DFT results

formula, symmetry, case, method, remark, result
PdIr2CoY2, C2/m, -, HSE06, not the ground state, total magnetic moment per atom 0.41 μB per atom
Nb3Bi4LiO14, C2/c, applied [001]–[010] shear of +1.5%, PET-MAD-S 1.6 (machine-learned potential), -, strain energy E_s 0.499 meV atom⁻¹; τ_shear 0.771 GPa
GaInLi2Te4, I-42m, -, PET-OMat-S (machine-learned potential), -, lowest Γ-point phonon frequency excluding acoustic modes (imaginary reported as negative) 48.06 cm-1
Ag3In2, P-3m1, -, HSE06, -, D(E) averaged from about 0.2 eV below to about 0.2 eV above E_F 0.234 states/eV per atom